{"formula": "MoNi", "case": "(001) film, t_film ≈ 11 Å, surface ∥ parent {001}_tet, Nb replacing the outermost Mo", "xc": "PBEsol", "net magnetic moment [μB per atom]": 0.01}
{"formula": "tetragonal ThCo2As2", "sg": "P4/nmm, no. 129", "xc": "r2SCAN", "net magnetic moment [μB per atom]": 0.13}